Formula & System & Functional & Remark & Result \\
\hline
Ru-on-Si substitution at the tetragonal-MoSi₂(110)/3C-SiC(111) coincidence interface, Si-terminated on the SiC side & one solute atom per 0.71 nm², matched at 4:9 surface cells, rotated by 0.1°, SiC strained by -2% and -2.3% & DFT-PBEsol & the same calculation in r2SCAN missed its lab check; an idealized interface, with no sites tried inside the SiC & Rice-Wang change in the work of separation per solute atom (negative if embrittling) (solute on the MoSi2 fracture surface) -0.13 eV \\
H at the coincidence interface of Cu(111) with N-terminated wurtzite AlN(000-1) & one solute atom per 0.72 nm², matched at 13:9 surface cells, rotated by 13.9°, AlN strained by -2.2% and -2.2% & DFT-PBEsol & the same calculation in r2SCAN missed its lab check; an idealized interface, with no sites tried inside the AlN; the cell's two interfaces act on each other across the thin layer; the fracture surfaces are metastable; the conductor would break within itself first & Rice-Wang change in the work of separation per solute atom (negative if embrittling) (solute on the Cu fracture surface) 0.24 eV \\
W at the coincidence interface of Ir(111) with bcc Ta(110) & one solute atom per 0.77 nm², matched at 6:5 surface cells, rotated by 19.5°, Ta strained by 0.8% and -1.3% & DFT-PBEsol & the same calculation in r2SCAN missed its lab check; an idealized interface, with no sites tried inside the Ta; the conductor would break within itself first & Rice-Wang change in the work of separation per solute atom (negative if embrittling) (solute on the Ir fracture surface) -0.44 eV \\
Ti at the coincidence-site interface joining W(001) to TiN(001) & one solute atom per 0.80 nm², matched at 8:9 surface cells, rotated by 45°, TiN strained by -0.2% and -0.2% & RPBE & the same calculation in r2SCAN missed its lab check; an idealized interface, with no sites tried inside the TiN & Rice-Wang change in the work of separation per solute atom (negative if embrittling) (solute on the W fracture surface) -0.51 eV \\
Nb at the Σ5 (210)[001] symmetric tilt grain boundary in fcc Ir & one solute atom per 0.83 nm² & RPBE & only its sign in r2SCAN was checked against measurements; the fracture surfaces are metastable & Rice-Wang change in the work of separation per solute atom (negative if embrittling) (solute left where the cleavage finds it) 0.35 eV \\
Fe segregated at the Σ5 (210)[001] symmetric tilt grain boundary in fcc Cu & one solute atom per 0.86 nm² & DFT-PBEsol & only its sign in r2SCAN was checked against measurements & Rice-Wang change in the work of separation per solute atom (negative if embrittling) (solute left where the cleavage finds it) 0.40 eV \\
Co substituting for Al at the Σ5 (310)[001] symmetric tilt grain boundary in RhAl with the CsCl structure & one solute atom per 0.84 nm² & DFT-PBEsol & not checked against measurements & Rice-Wang change in the work of separation per solute atom (negative if embrittling) (solute at its most stable site on either fracture surface) 0.59 eV \\
substitutional Sn on the Si site at the Si-terminated CoSi₂(111)/β-Si₃N₄(0001) coincidence interface & one solute atom per 0.49 nm², matched at 4:1 surface cells, rotated by 0°, Si3N4 strained by -1.2% and -1.2% & RPBE & the same calculation in r2SCAN missed its lab check; an idealized interface, with no sites tried inside the Si3N4; depends on the coverage, as the cell is narrow; the fracture surfaces are metastable; includes a transfer of charge that parted faces wouldn't have & Rice-Wang change in the work of separation per solute atom (negative if embrittling) (solute on the Si3N4 fracture surface) -0.97 eV \\